First-principles data

[GGA-PBEsol] Y3GaO6 (R3) (remark: doubtful: it includes the strain energy of another functional's geometry): energy of mixing ΔE_mix (reference states: Y₂O₃ and Ga₂O₃, both in space group R3̄c) = 53.93 meV/atom